formula	space group	case	lab value	functional	result
Pt3GeSi2	Cm, #8	in the unit cell of Pt3PdSi2	-	DFT-PBEsol	density of states within about 0.2 eV of the Fermi energy 0.365 states/eV per atom; Drude ħω_p (rms average over x, y and z) 6.162 eV; bulk resistivity × MFP, directional mean 10.72 10⁻¹⁶ Ω m²
NbO-type tungsten mononitride	-	-	WN (phase not stated): Young's modulus 390 GPa (single crystal)	DFT-r2SCAN	density of states within about 0.2 eV of the Fermi energy 0.252 states/eV per atom; shear modulus (VRH average) 241.6 GPa; Young's modulus (Voigt–Reuss–Hill average) 596.4 GPa; elastic constant C11 839.5 GPa; elastic constant C12 141.3 GPa; elastic constant C44 188.1 GPa
AgCoSc2	P4/mmm, #123	pressure: 6 GPa	-	DFT-PBEsol	density of states within about 0.2 eV of the Fermi energy 0.721 states/eV per atom; average band velocity magnitude at EF 3.972 10⁵ m/s; spin polarization around the Fermi energy 1.20 %; maximum local spin moment 0.438 Bohr magnetons
Ru3TiB	Pm-3m, #221	-	-	DFT-r2SCAN	density of states within about 0.2 eV of the Fermi energy 0.480 states/eV per atom; Drude ħω_p (rms average over x, y and z) 4.274 eV; bulk resistivity × MFP, directional mean 13.39 10⁻¹⁶ Ω m²